Compound, Case, Functional, Remark, Ir 4f7/2 core-level binding energy relative to EF (calibrated against one experimental peak) [eV], Iridium 4f7/2 core-electron binding energy shift (ΔCEBE) from the same level in the substrate [eV]
clean Ir(111), "surface Ir atom (bonded to H and 9 Ir; level with the adsorbate-free surface's top heavy atom; one of 4 alike) beside reacted SiH3(NiPr2) (split into C6H14NSi (on Ir) and 3 × H (on Ir)), surface concentration Γ = 0.98 nm⁻²", RPBE ΔSCF on r2SCAN+rVV10 geometries, "its lab check passed, but had no case like this; other products may be lower", 60.37, -0.44